First-principles data

* TiVB3 [Cmcm], (151) surface: DFT (PBEsol) surface energy 3.8 J/m²